Simulation summary

| Formula | Space group | Case | Theory | Remark | Result | measured |
|---|---|---|---|---|---|---|
| ScMgLa₂ | Pmm2, orthorhombic | - | HSE06 hybrid DFT | - | enthalpy of formation 0.06 eV atom⁻¹ | - |
| BaCaBi2O4I2 | Amm2 | - | MS1 | - | conduction-band effective mass 0.59 m0 | - |
| PdZn3N | Pm-3m | - | r2SCAN meta-GGA | - | enthalpy of formation 0.12 eV atom⁻¹ | - |
| Cs₂Na₂TiTe₄ | C222, orthorhombic | - | GGA-PBEsol | without LO-TO splitting | ω_max(Γ) 284 cm^-1 | - |
| Zr3SeS5 | R3 | +1% biaxial strain in the (0001) plane | DFT-LDA | - | E(ε) − E(0) 2.224 meV/atom; mean in-plane stress σ∥ (positive = tensile) 1.633 GPa | - |
| Al3PSb2 | Imm2 | +4.5% biaxial strain in the (001) plane, other dimensions held | TASK | - | computed Eg^dir 1.979 eV | - |
| ZrTiGe₂O₈ | Immm, orthorhombic | - | r2SCAN meta-GGA | doubtful: two programs disagree under PBEsol | static relative permittivity 38.6 | - |
| Nb₄TiN₅ | Amm2, orthorhombic | - | GGA-PBEsol | - | mean atomic volume 10.4 Å3/atom | - |
| NiCu₃Al₂ | P3̄m1, trigonal | - | PET-OMat-S (machine-learned potential) | - | Voigt–Reuss–Hill shear modulus 49.36 GPa; VRH Young's modulus 131.4 GPa; C11 186.9 GPa; C12 105.4 GPa; C13 81.53 GPa; C33 258.0 GPa | - |
| AgIn₅S₄Se₄ | P4̄2m, tetragonal | - | EV93 | doubtful | mean high-frequency relative permittivity 6.098; n∞ (orientational average) 2.469 | - |
| Rb₃AuCl₂ | I4/mmm, tetragonal | - | PET-OMat-S (machine-learned potential) | - | lowest Γ-point phonon frequency excluding acoustic modes (imaginary reported as negative) 21.36 cm^-1 | - |
| BeHgS₂ | P4̄m2, tetragonal | [001] axis strained by -2.25%, remaining dimensions unchanged | DD-RSH-CAM | - | computed energy band gap 2.41 eV | - |
| NbW₃CN₃ | P6̄m2, hexagonal | - | SCAN | - | mean atomic volume 10.3 Å3/atom | - |
| SrC₂ | P4₂/mnm, tetragonal | - | r²SCAN+rVV10 | - | theoretical density 3.033 g cm⁻³; average nearest-neighbour interatomic distance 1.722 Å; cell length a 4.651 Å; length of lattice vector c 5.651 Å; Sr-site bond length averaged over the 2 nearest neighbours 2.663 Å | SrC2 (I4/mmm): density = 3.19 g/cm³ (pycnometry) |
| Ti₆Zn₂As | P6̄2m, hexagonal | - | PET-OMAD-S (machine-learned potential) | - | bulk modulus 119 GPa | - |
| NbNi₂Si₂ | I4/mmm, tetragonal | - | HISS | - | computed energy band gap 0.00 eV | - |
| Nb2Mn3Sn | R-3m | - | r2SCAN meta-GGA | - | theoretical density 8.264 g cm⁻³; average nearest-neighbour interatomic distance 2.685 Å; cell length a 5.064 Å; length of lattice vector c 12.74 Å; Sn-site bond length averaged over the 6 nearest neighbours 2.578 Å | - |
| K₂SnHfTeSe₃ | Pm, monoclinic | - | GGA-PBEsol | - | transverse elastic wave velocity in the polycrystal 1.977 km/s; elastic-constant Debye temperature TD 212.5 K | - |
| α-SrSiO3 | C2/c | +3.6% biaxial strain in the (001) plane, other dimensions held | MACE-MPA-0 (machine-learned potential) | - | E(ε) − E(0) 17.12 meV/atom; mean in-plane stress σ∥ (positive = tensile) 4.500 GPa | - |
| ZnSnAsSb | R3m, rhombohedral | - | TM | - | mean atomic volume 27.5 Å3/atom | - |
| Pd3PtSi8 | Pm-3m | - | SevenNet-0 (machine-learned potential) | - | mean atomic volume 16.5 Å3/atom | - |
| MoNiSn | P63/mmc | - | GGA-PBEsol | - | lowest Γ-point phonon frequency excluding acoustic modes (imaginary reported as negative) 89.55 cm^-1; 300 K lattice-scattering resistivity in the basal plane 40.80 μΩ-cm; ρc (phonon-limited, 300 K) 40.93 μΩ-cm; electron-phonon coupling parameter 0.520; electron MFP at 300 K 2.632 nm | - |
| HgPb₃S₃Se | R3m, rhombohedral | - | MACE-MPA-0 (machine-learned potential) | - | mean atomic volume 26.3 Å3/atom | - |
| AsPTe₃ | P2/m, monoclinic | - | HLE16 | doubtful: the gap is so narrow that the bands may be inverted | conduction-band effective mass 0.08 m0 | - |